Calculated properties

We ran PBEsol on HSE06 geometries on an O vacancy (charge +2; 6.3 Å into the amorphous InGaZnO4 from the interface; nearest its centre are O at 2.6 Å, Ga at 2.6 Å and O at 2.7 Å) in a stack of amorphous HfO2 on amorphous InGaZnO4 (remark: atoms' shifts narrowly missed their lab check; one small model of the interface; includes a wider rearrangement of the stack; atoms move off their sites) and found that its initial-state O 1s binding-energy shift caused by the defect (one atom 2.6 Å from the defect's centre) is 0.39 eV, its initial-state Ga 2p binding-energy shift caused by the defect (one atom 2.6 Å from the defect's centre) is 0.14 eV, its initial-state O 1s binding-energy shift caused by the defect (one atom 2.7 Å from the defect's centre) is 0.16 eV, its initial-state Ga 2p binding-energy shift caused by the defect (one atom 2.7 Å from the defect's centre) is 0.37 eV, its initial-state O 1s binding-energy shift caused by the defect (one atom 2.8 Å from the defect's centre) is 0.48 eV and its initial-state Ga 2p binding-energy shift caused by the defect (one atom 2.9 Å from the defect's centre) is 0.85 eV. We ran PBEsol on HSE06+D3(BJ) geometries on an O vacancy (charge +2; 6.2 Å into the amorphous HfO2 from the interface; nearest its centre are O at 2.3 Å, O at 2.3 Å and O at 2.4 Å) in a stack of non-crystalline HfO2 on top of a single WS2 monolayer (remark: atoms' shifts narrowly missed their lab check; one small model of the interface; includes a wider rearrangement of the stack) and found that its initial-state O 1s binding-energy shift caused by the defect (one atom 2.3 Å from the defect's centre, the lower in value of 2 sorts there) is -0.24 eV, its initial-state O 1s binding-energy shift caused by the defect (one atom 2.3 Å from the defect's centre, the higher in value of 2 sorts there) is 0.53 eV, its initial-state O 1s binding-energy shift caused by the defect (one atom 2.4 Å from the defect's centre) is 0.54 eV, its initial-state Hf 4f binding-energy shift caused by the defect (one atom 2.4 Å from the defect's centre) is 0.73 eV, its initial-state O 1s binding-energy shift caused by the defect (one atom 2.5 Å from the defect's centre) is 0.41 eV and its initial-state O 1s binding-energy shift caused by the defect (one atom 2.7 Å from the defect's centre, the lower in value of 2 sorts there) is 0.30 eV. We ran PBEsol on HSE06 geometries on an O vacancy (charge +2; 2.3 Å into the amorphous SiO2 from the SiO2/Hf0.5Zr0.5O2 interface nearest the channel's lower face; nearest its centre are O at 2.6 Å, Si at 2.9 Å and O at 3.0 Å) in a stack of Hf0.5Zr0.5O2/SiO2 (IL)/Si(001) (remark: atoms' shifts narrowly missed their lab check; one small model of the interface; includes a wider rearrangement of the stack; atoms move off their sites) and found that its initial-state O 1s binding-energy shift caused by the defect (one atom 3.7 Å from the defect's centre, the higher in value of 2 sorts there) is 0.05 eV, its initial-state O 1s binding-energy shift caused by the defect (one atom 3.8 Å from the defect's centre) is 0.00 eV, its initial-state O 1s binding-energy shift caused by the defect (one atom 3.9 Å from the defect's centre) is 0.15 eV, its initial-state Si 2p binding-energy shift caused by the defect (one atom 3.9 Å from the defect's centre) is -0.21 eV and its initial-state Si 2p binding-energy shift caused by the defect (one atom 4.0 Å from the defect's centre) is 0.03 eV. We ran PBEsol on r²SCAN geometries on F on O's site (2.4 Å into the monoclinic HfO2(010) from the electrode's outer plane; nearest its centre are F at 0.0 Å, Hf at 2.1 Å and Hf at 2.3 Å) in a stack of m-HfO2(010) between Pt(111) electrodes (remark: atoms' shifts narrowly missed their lab check; one small model of the interface) and found that its initial-state O 1s binding-energy shift caused by the defect (one atom 2.9 Å from the defect's centre) is 0.09 eV, its initial-state O 1s binding-energy shift caused by the defect (one atom 3.2 Å from the defect's centre) is 0.05 eV, its initial-state Pt 4f binding-energy shift caused by the defect (mean over 2 atoms 3.2 Å from the defect's centre) is 0.00 eV, its initial-state O 1s binding-energy shift caused by the defect (one atom 3.3 Å from the defect's centre) is 0.08 eV, its initial-state Hf 4f binding-energy shift caused by the defect (one atom 3.3 Å from the defect's centre) is 0.05 eV and its initial-state Hf 4f binding-energy shift caused by the defect (one atom 3.5 Å from the defect's centre) is 0.08 eV. When an N vacancy with added Cl (charge +2; 1.9 Å into the amorphous SiO2 from the interface; nearest its centre are Cl at 0.0 Å, Si at 2.1 Å and Si at 2.2 Å) in a stack of SiO2-covered Si3N4 is calculated with PBEsol on HSE06 geometries (remark: atoms' shifts narrowly missed their lab check; one small model of the interface; atoms move off their sites), the initial-state O 1s binding-energy shift caused by the defect (one atom 2.9 Å from the defect's centre) is 1.45 eV, the initial-state O 1s binding-energy shift caused by the defect (one atom 3.1 Å from the defect's centre, the lower in value of 2 sorts there) is 0.89 eV, the initial-state O 1s binding-energy shift caused by the defect (one atom 3.1 Å from the defect's centre, the higher in value of 2 sorts there) is 1.16 eV, the initial-state N 1s binding-energy shift caused by the defect (one atom 3.2 Å from the defect's centre, the lower in value of 2 sorts there) is 1.67 eV, the initial-state N 1s binding-energy shift caused by the defect (one atom 3.2 Å from the defect's centre, the higher in value of 2 sorts there) is 1.85 eV and the initial-state N 1s binding-energy shift caused by the defect (one atom 3.3 Å from the defect's centre) is 1.50 eV. We ran PBEsol on HSE06 geometries on an O vacancy with 2 La in place of 2 Hf beside it (charge 0; 1.6 Å into the amorphous HfO2 from the interface; nearest its centre are La at 1.7 Å, La at 1.7 Å and O at 2.0 Å) in a stack of a-HfO2/a-In2O3 stack (remark: atoms' shifts narrowly missed their lab check; one small model of the interface; includes a wider rearrangement of the stack) and found that its initial-state O 1s binding-energy shift caused by the defect (one atom 2.0 Å from the defect's centre) is -0.45 eV, its initial-state O 1s binding-energy shift caused by the defect (one atom 2.2 Å from the defect's centre) is 0.15 eV, its initial-state O 1s binding-energy shift caused by the defect (one atom 2.7 Å from the defect's centre) is -0.06 eV, its initial-state O 1s binding-energy shift caused by the defect (one atom 2.9 Å from the defect's centre) is -0.14 eV, its initial-state O 1s binding-energy shift caused by the defect (one atom 3.0 Å from the defect's centre) is 0.23 eV and its initial-state O 1s binding-energy shift caused by the defect (one atom 3.1 Å from the defect's centre) is 0.72 eV. When Cl on S's site with added H (charge 0; spin moment 2 μB; 0.5 Å into the monolayer MoS2 from the interface; nearest its centre are Cl at 1.3 Å, H at 1.3 Å and O at 1.9 Å) in a stack of amorphous HfO2 on monolayer MoS2 is calculated with PBEsol on HSE06+D3(BJ) geometries (remark: atoms' shifts narrowly missed their lab check; one small model of the interface), the initial-state O 1s binding-energy shift caused by the defect (one atom 1.9 Å from the defect's centre) is 1.68 eV, the initial-state S 2p binding-energy shift caused by the defect (one atom 2.4 Å from the defect's centre) is -0.01 eV, the initial-state S 2p binding-energy shift caused by the defect (one atom 2.7 Å from the defect's centre) is -0.18 eV, the initial-state Mo 3d binding-energy shift caused by the defect (one atom 2.9 Å from the defect's centre) is -0.19 eV, the initial-state Hf 4f binding-energy shift caused by the defect (one atom 3.0 Å from the defect's centre) is 0.53 eV and the initial-state O 1s binding-energy shift caused by the defect (one atom 3.3 Å from the defect's centre) is 0.14 eV. We ran PBEsol on HSE06 geometries on W on In's site with added H (charge +4; 7.1 Å into the amorphous In3GaZn2O8 from the interface; nearest its centre are O at 0.9 Å, W at 1.5 Å and H at 1.5 Å) in a stack of a-Al2O3/a-In3GaZn2O8 stack (remark: atoms' shifts narrowly missed their lab check; one small model of the interface; includes a wider rearrangement of the stack) and found that its initial-state O 1s binding-energy shift caused by the defect (one atom 0.9 Å from the defect's centre) is 1.69 eV, its initial-state O 1s binding-energy shift caused by the defect (one atom 2.1 Å from the defect's centre) is 1.19 eV, its initial-state O 1s binding-energy shift caused by the defect (one atom 2.2 Å from the defect's centre) is 1.92 eV, its initial-state O 1s binding-energy shift caused by the defect (one atom 2.4 Å from the defect's centre) is 2.09 eV, its initial-state O 1s binding-energy shift caused by the defect (one atom 2.6 Å from the defect's centre) is 1.29 eV and its initial-state In 3d binding-energy shift caused by the defect (one atom 2.8 Å from the defect's centre, the lower in value of 2 sorts there) is 1.05 eV.